First-principles data

compound  symmetry  case  method  cubic forces at classical thermal displacements percent of harmonic  four phonon percent of heat carrying phonons scattering  tunnelling percent of conductivity
CuSbS$_3$  #148  at a temperature of 300 K  r2SCAN+rVV10  17  9  1